wurtz-stannite Ag2CdGeS4 was studied in DFT-PBEsol, where its heat of formation equals -0.35 eV per atom.
Within DFT-PBEsol, a neutral Pt vacancy in FePt [Pmma] (32-atom cell, Fe-rich) is found to have a formation energy E_f of 2.07 eV.
Within DFT-r2SCAN, a Mo-on-Nb substitution in Ta5NbC6 [P-3m1] (1 of 4 replaced) is found to have a ΔE_sub of 1.58 eV.
Within DFT-PBEsol, a HfCoGe(001) slab [Pnma] (film thickness 3.6 Å) is found to have an E_surf of 2.38 J m-2.
Within DFT-r2SCAN, Au substituting for Zn (11-fold site) in LaPt4Zn6 [P-6m2] (1 in 18) is found to have a ΔE_sub of 0.68 eV.
Within DFT-PBEsol, a (110) thin film of HfTiCu (thickness ~11 Å, Pd replacing the outermost Cu atoms) is found to have a D(E) averaged from about 0.2 eV below to about 0.2 eV above EF of 1.019 states/eV per atom, a spin polarization near the Fermi level of 14.36 % and a maximum site-projected spin moment of 0.330 Bohr magnetons.
Ba3Nb2CrO9 [P-3m1] was studied in DFT-PBEsol, where its D(E) averaged from about 0.4 eV below to about 0.4 eV above EF equals 0.139 states/eV per atom, its spin polarization near the Fermi level equals -67.90 %, its maximum zone-centre vibrational frequency of the computational cell equals 683.6 cm⁻¹ and its maximum site-projected spin moment equals 2.100 Bohr magnetons.
Within DFT-PBEsol, a SrPtAl2(11-20) slab [R-3m] (film thickness 10.8 Å) is found to have a workfunction of 3.77 eV.
TiPd2In [Fm-3m] was studied in MS-B86bl, where its D(E) averaged from about 0.2 eV below to about 0.2 eV above EF equals 0.797 states/eV per atom and its average Fermi velocity equals 3.307 10⁵ m/s.
A neutral Si vacancy defect in BaMgSi [Pnma] (calculated in a cell of 24 atoms) was studied in DFT-r2SCAN, where its average outward displacement of the defect's nearest neighbors equals 0.161 Å and its maximum displacement of a host atom from its unrelaxed position equals 0.230 Å.
FeAsSe [P21/c] was studied in MACE-MPA-0 (machine-learned potential), where its heat of formation equals -0.32 eV per atom.
An In-on-Ag substitution in SrAu2Ag2 [I4/mmm] (1 of 10 replaced) was studied in DFT-PBEsol, where its D(E) averaged from about 0.4 eV below to about 0.4 eV above EF equals 0.376 states/eV per atom.